First-principles data

crystal & space group & case & theory & remark & result \\
\hline
interstitial B atom just below the stepped (321) surface of molybdenum & - & 1.8 B atoms/nm², most stable site up to 2.15 Å deep & rev-vdW-DF2 & this method missed its lab check on pure metals & absorption energy of B relative to BH$_3$(g) − 3/2 H$_2$(g) (negative = exothermic) -0.28 eV; energy with respect to surface-adsorbed B 1.00 eV \\
the gas-phase ion-pair formation e⁻ + RuHCl2 → RuCl2⁺ + H⁻ + e⁻ & - & - & r2SCAN-D4//ωB97X-D3(BJ) & not checked against measurements & E$_{th}$ (thermochemical, 0 K) 11.20 eV \\
monoclinic HfO2 & P21/c & Mn on Hf's site, charge +2, spin 5/2, about C1 symmetry, nucleus: O with 3 Hf at 2.14 to 2.20 Å, 2.92 Å from the atom with the most spin & r2SCAN on HSE06 geometries & in a test radical the isotropic part was over 25% off the all-electron value & a$_{iso}$(¹⁷O) -17.6 MHz; uniaxial hyperfine constant b of the oxygen-17 nucleus (A∥ = a + 2b) -21.6 MHz \\
interstitial-type O defect near the boundary of non-crystalline HfO$_2$ on non-crystalline InGaZnO$_4$ & - & 1.8 Å into the amorphous HfO2 from interface 1, bonded to 3 Hf at charge +2, bonded to 1 Ga + 2 Hf + 1 In at charge -2 & TASK & one site in one model; a metastable level in HSE06; the defect moves or rebonds away from this site; the same calculation in HSE06 missed its lab check & trap energy E$_T$ − E$_V$ for the 0/-1 transition, with respect to the a-InGaZnO$_4$ valence band 1.98 eV \\
β-silicon nitride & #176 & rhodium interstitial, net spin 1 μB at charge +2 and 2 μB at charge +1 & HISS + one-dimensional multiphonon theory with HSE06 coupling & a lower electronic state was found; other routes probably dominate; such values missed their lab check badly, and real capture can be far faster & hole capture cross section by direct multiphonon emission at 300 K for the defect in charge state +1 1.6e-21 cm² \\
amorphous HfF4 & - & reaction HfCl* + 3 F* → Hf vacancy + HfF3Cl(g) at a top Hf atom (originally bonded to 6 F), 1.39 nm² cell & HSE06-D3(BJ)//r2SCAN+rVV10 & not checked against measurements; one site of one small amorphous model & desorption energy of the volatile etch product 2.75 eV \\
reaction [Co(H$_2$O)$_6$]²⁺ + C$_6$H$_5$O$_7$³⁻ ⇌ [Co(C$_6$H$_5$O$_7$)(H$_2$O)$_3$]⁻ + 3 H$_2$O in aqueous solution & - & ligand, in any protonation state: citrate & ωB97M-V/SMD//B3LYP-D4 with no outer waters & this method missed its lab check; the method's mean absolute error on like measurements is 8.1 log units & common logarithm of the equilibrium binding constant at 25 °C 20.8; standard reaction free energy ΔG° at 25 °C -118.6 kJ/mol \\
substitutional N at the O site in amorphous InGaZnO$_4$ & - & at an O site originally bonded to Ga at 1.89 Å, Zn at 2.02 Å, In at 2.18 Å & r2SCAN & a learned potential made the glass; not checked against measurements, and a related check on crystals missed; one site in one model & transition level (+/-) above E$_v$ 0.44 eV \\